Al1 Ga1 In1 Te3 (C2/m) | AM05 (remark: doubtful: it includes the strain energy of another functional's geometry) | ΔH_mix relative to In₂GaTe₃ (C2/m) and Al₂GaTe₃ (C2/m) 4.635 meV atom⁻¹